Computed values

We ran SevenNet-l3i5+D3(BJ) (machine-learned potential) on lithium sodium gold oxide (Li2NaAuO) (space group No. 123) (remark: without LO-TO splitting) and found that its top zone-centre optical mode is 517 1/cm.